zinc-blende Ge0.5Si0.5, barium-for-germanium substitution
functional: DD-RSH-CAM
remark: a further charge may be stable
most positive stable charge state: 0.00 e

an O vacancy near the interface of Al2O3 on Si(001), 0.2 Å into the amorphous Al2O3 from interface 1, the upper (001) face of Si against Al2O3, total charge 0, reaction: among the atoms of the O vacancy + H2, a step that breaks Si-Si, Al-O, O-Al, O-Al and H-H and forms Si-H, Si-H, Si-H and Al-H
functional: HISS
remark: one path at one site in one model; a more direct path may be much lower; not checked against measurements
Ea,fwd: 1.93 eV
activation energy of the reverse reaction: 1.33 eV

a-InGaZnO4 (cooling rate 3 K/ps), Ga atom (bonded to 4 O; 2.51 Å from the defect) at interstitial H (charge -1; as a hydroxyl; nearest metals Ga at 2.4 Å, Ga at 2.5 Å, Zn at 2.5 Å, Ga at 2.8 Å and In at 2.8 Å)
functional: HSE06 on r²SCAN geometries
remark: such values missed their lab check; a learned potential made the glass; the structure isn't a minimum in HSE06; metals trap two of the electrons, and in HSE06 such forms are almost never as stable as charge +1; includes a lasting rearrangement of the glass; the sign means little, as η is near 1
⁷¹Ga C_Q: -13.7 MHz

amorphous In-Ga-Zn-O (In:Ga:Zn = 1:3:2), O atom (of a hydroxyl; neighbours Ga at 2.05 Å (which has 5 O), In at 2.28 Å (5 O), In at 2.34 Å (6 O); H at 0.991 Å; 0.99 Å from the defect) at interstitial H (charge +1; as a hydroxyl; nearest metals Ga at 2.4 Å, Zn at 2.6 Å, In at 2.6 Å, Ga at 2.7 Å and Zn at 2.9 Å), convolved with a 1 eV broadening function, energies calibrated on the observed peak of ZnO
functional: r²SCAN with a full core hole
remark: not checked against measurements; a learned potential made the glass
peak absorption cross section at the oxygen K edge (1st peak out of 3): 1.15 Mb
σ_abs at O K-edge peak 2 of 3: 1.19 Mb
absolute height of the 3rd of 3 oxygen K-edge absorption peaks: 0.77 Mb

bixbyite In2O3 (Ia-3), germanium-for-indium substitution, charge +1, on the In site with 6 O at 2.18 Å, atom: In with 6 O at 2.11 to 2.29 Å, 3.3 Å from the defect
functional: HSE06 ΔSCF on r²SCAN geometries
remark: such values missed their lab check, which had only other elements
In 3d core-level shift relative to the same site in the perfect crystal: 0.45 eV
In 3d core-level shift with respect to the site-averaged pristine bulk value: 0.46 eV

a free-standing (001) film of 4 cation layers cut from polar orthorhombic (Pca21) HfO2, polar axis c, with 1 × (F⁻ added on the positive face and O replaced by F on the negative face) per 26 Å² cell
functional: r²SCAN+rVV10
remark: not checked against measurements
tensile surface stress along the 5.01 Å in-plane lattice vector (compression negative): 1.69 N/m
tension-positive surface stress at right angles to the cell's 5.01 Å side: -0.71 N/m
absolute shear surface stress along the 5.01 Å lattice vector: 2.55 N/m

non-crystalline In-Zn oxide of metal composition In:Zn = 2:1, O atom (bonded to 3 In and 1 Zn; 3.40 Å from the defect) at an O vacancy (charge +2; the missing O was bonded to 4 In; nearest metals In at 2.0 Å, In at 2.1 Å, In at 2.3 Å, In at 2.6 Å and In at 3.4 Å)
functional: HSE06 on r²SCAN geometries
remark: such values missed their lab check; a learned potential made the glass
nuclear quadrupole coupling constant C_Q of ¹⁷O: 3.41 MHz

pristine molybdenum (110) substrate, Mo atom (in C5MoO5; bonded to 5 C, and to 2 Mo of the surface) of the adsorbed product of the step Mo(CO)6 → Mo(CO)5* + CO*, surface coverage 0.89 nm⁻²
functional: PBEsol ΔSCF on r²SCAN+rVV10 geometries
remark: its lab check passed, but had no case like this; the product may have lower forms; less sure for a transition metal in a compound
binding energy of the Mo 3d5/2 photoemission line (zero at the Fermi level, calibrated using one measured line): 227.76 eV
XPS chemical shift of Mo 3d5/2 from the substrate component: -0.14 eV

3-atom Cu cluster on TiN(111), with a full layer of O in the places of the next N, and H on one O in three, energetically best mounded or standing shape
functional: r²SCAN+rVV10
remark: an idealized termination
shortest Cu-Cu internuclear distance in the cluster: 2.28 Å
shortest distance to a surface O atom: 1.85 Å
Σq_Bader over the cluster atoms: 0.63 e
net spin magnetisation of the cluster by Hirshfeld partitioning: 0.0 μB
adhesion energy from a single-point free-cluster reference at the supported geometry (positive if bound): 2.99 eV

BN (F-43m), hydrogen interstitial defect, charge 0, spin 1/2, about C3v symmetry, nucleus: B with 4 N at 1.52 to 1.57 Å, 3.04 Å from the atom with the most spin, mean of 3 alike
functional: HSE06 hybrid DFT
CQ(¹¹B): 0.25 MHz
EFG asymmetry parameter η: 0.89
net spin within the atom's Voronoi cell: 0.001 electrons
s-orbital spin population in the atom's PAW sphere: -0.001 electrons
PAW-sphere p spin population of the atom: -0.002 electrons

Al-doped Ge (Fd-3m, 6.8×10²⁰ cm⁻³, 1.56 at.% substitutional Al), periodic arrangement of neutral dopant atoms, undoped bulk r2SCAN cell dimensions, without spin-orbit coupling, E_CBM evaluated at L
functional: TASK on r²SCAN geometries
remark: not checked against measurements
E_VBM − EF of the pure host at equal hole concentration with a homogeneous compensating background charge: 0.360 eV

a-Si3N4 with 4.3 NH2/nm² and 4.3 NH/nm², reaction NH2* + triazole → C2H2N3* + NH3 (triazole = 1,2,4-triazole), in-plane cell area 1.16 nm²
functional: r²SCAN+rVV10
remark: this method missed its lab check on barriers; a lower path may exist; its edge-sharing tetrahedra may be unusually reactive; one patch of a glass that a learned potential made; the slab has a lower form
activation energy from the adsorbed state: 1.41 eV
ΔE‡ relative to the separated reactants: 0.33 eV

non-crystalline In-Zn oxide of metal composition In:Zn = 1:2, In atom (neighbours O at 2.08, 2.14, 2.14, 2.18 and 2.24 Å; nearest metal Zn at 2.93 Å; 7.38 Å from the defect) at an O vacancy (charge +1; the missing O was bonded to 1 In and 3 Zn; nearest metals In at 2.2 Å, Zn at 2.4 Å, Zn at 2.5 Å, Zn at 2.6 Å and Zn at 3.3 Å)
functional: LAK on r²SCAN geometries
remark: not checked against measurements; a learned potential made the glass; the structure isn't a minimum in HSE06; it may ionize in a larger cell; the isotropic part lacks core polarization; this form is never the stable one in HSE06
¹¹⁵In Fermi contact hyperfine coupling: 13.1 MHz
principal value of A(¹¹⁵In) with the smallest magnitude: 12.8 MHz
intermediate-magnitude principal value of the ¹¹⁵In hyperfine tensor: 12.8 MHz
principal ¹¹⁵In hyperfine coupling constant of greatest magnitude: 13.7 MHz

m-phase Hf0.5Zr0.5O2 (P21/c) with a cerium content of 6.25% of all cations, coherent with the (001) plane of the polar phase at +3% biaxial strain, in its own most stable orientation, one SQS supercell (Hf15Zr15Ce2O64)
functional: r²SCAN+rVV10
remark: not checked against measurements
shortest cell edge in the pseudocubic setting: 5.119 Å
intermediate pseudocubic lattice parameter: 5.219 Å
maximum pseudocubic lattice parameter: 5.428 Å

pristine tungsten (100) surface, one impact of a neutral 8 eV He atom, perpendicular impact on a slab at 0 K, lateral offsets of 1.08 Å from an uppermost W and 1.44 Å from W lying 1.5 Å below the top, depth positive below the highest host atom
functional: r²SCAN molecular dynamics
remark: one trajectory, not a mean
instantaneous slab kinetic energy (t = 23.5 fs): 0.19 eV
instantaneous slab kinetic energy (t = 34.1 fs): 0.43 eV
instantaneous slab kinetic energy (t = 38.4 fs): 0.52 eV
instantaneous slab kinetic energy (t = 42 fs): 0.51 eV
instantaneous slab kinetic energy (t = 49 fs): 0.45 eV
instantaneous slab kinetic energy (t = 91.3 fs): 0.18 eV

4H-SiC, complex of an oxygen interstitial defect and a nitrogen-for-carbon substitution, 4H polytype, charge +1, Cs symmetry, local vibrational mode: the highest of 2, an asymmetric C-O-Si stretch
functional: RPBE at r²SCAN's lattice
harmonic vibrational frequency: 1225 cm⁻¹

initially adsorbate-free Cu(111) slab with F added at an areal density of 1.5 nm⁻², recoil ejection of CuF from the surface, kick along the outward normal to the group CuF as a whole with ligands that it shared with its neighbours, which has 9 Cu-Cu and 2 F-Cu bonds to the surface and whose Cu lies 1.40 Å below the highest atom, 0.66 nm² cell at 0 K
functional: RPBE on r²SCAN geometries
remark: the same calculation in r2SCAN missed its lab check on differences between elements' cohesive energies
single-point removal energy of neutral CuF with no geometry optimization: 3.59 eV

gas-phase dissociation ScMe2 → ScMe + CH3
functional: ωB97M-V//ωB97X-D3(BJ)
remark: not checked against measurements; spin-contaminated
0 K bond dissociation energy: 2.53 eV

the aqueous cleavage of the Ge-Si bond of GeH2(SiH3)-SiH3 (a cluster model of SiGe) by HF, 3 further explicit waters, etchant at 1 mol/L, direct path with no adduct
functional: PBE0-D3(BJ)/SMD//B3LYP-D4
remark: this method missed its lab check
ΔG(separated reactants → reactant complex) at 25 °C: 28.0 kJ mol⁻¹
Gibbs energy of the transition state relative to the separated reactants (Ge-F forms, Ge-O forms, Ge-Si breaks and H transfer, 25 °C): 172.6 kJ/mol
Gibbs free energy of the product complex relative to the separated reactants at 25 °C: 40.3 kJ mol⁻¹

gas-phase reaction SnCl4(AsH3) → SnCl4 + AsH3
functional: PBE0-D3(BJ)
remark: a ligand is only loosely held
R(Sn-As_LG) in the reactant, LG = leaving group: 3.695 Å
total bond order to the leaving ligand (Wiberg-Mayer analysis): 0.06
q_Bader(leaving ligand) in the reactant: 0.03 e
vertical electronic dissociation energy (unrelaxed fragments): 17 kJ mol⁻¹

heavily doped InAs (F-43m) with 3.7% substitution of As by Te ([Te] = 6.6×10²⁰ cm⁻³), non-SOC calculation, ordered array of charge-neutral dopants, undoped r2SCAN+rVV10 cell parameters
functional: r2SCAN meta-GGA
remark: not checked against measurements; the sampled k-points may miss some valleys
height of the Fermi level above the conduction band bottom in the undoped crystal with the same free-electron density and a uniform neutralising background: 1.343 eV

Ge-substituted InGaZnO4 (R3m, 11.1% of the In sublattice, 1.4×10²¹ cm⁻³), crystal with Ga and Zn in separate layers, periodic array of neutral dopants, at the undoped r2SCAN lattice, site symmetry m
functional: r2SCAN meta-GGA
remark: not checked against measurements; the cell's shape limits the site symmetry
average Ge nearest-neighbor distance: 1.968 Å
smallest interatomic separation between Ge and its nearest neighbors (NN): 1.959 Å
longest Ge nearest-neighbor bond length: 1.984 Å
displacement Δr of Ge relative to the host lattice site: 0.01 Å
avg. NN bond length of the replaced host atom (undoped): 2.188 Å

pristine RuAl (110) facet, N atom (bonded to 2 C and Zr, and to Ru of the surface; one of 2 alike) of intact adsorbed Zr(NMe2)4, surface coverage 1.00 nm⁻²
functional: RPBE ΔSCF on r²SCAN+rVV10 geometries
remark: its lab check passed, but had no case like this
binding energy of the N 1s photoemission line (zero at the Fermi level, calibrated using one measured line): 398.49 eV

methylated a-SiO2 slab modeling SiOCH, bearing 2.8 Si-CH3 groups and 1.4 OH groups per nm², reaction O-H* + HfCl4 → O-HfCl3* + HCl at a full inhibitor layer of bis(dimethylamino)dimethylsilane (bound by SiMe2(NMe2)2 + H* → SiC4H12N* + C2H7N; 0.7 per nm²), in-plane cell area 1.45 nm², pressure of the gas 10 Pa
functional: transition-state theory on ωB97M-V//r²SCAN+rVV10
remark: not checked against measurements; one patch of a glass that a learned potential made; the slab may have a lower form; with estimated vibrations
kB T² d ln k/dT for the reaction from the adsorbed state at 250 °C: 0.61 eV
log10(k/s⁻¹) from the adsorbed state at 250 °C: 6.7
log10 of the back-reaction rate constant in s⁻¹ at 250 °C: 8.3
Ea,des of the gaseous product at 250 °C (Arrhenius): 0.27 eV
log10 of the desorption rate constant of the gaseous product in s⁻¹ at 250 °C: 11.4
log10 of the reactive uptake coefficient at 250 °C: -5.7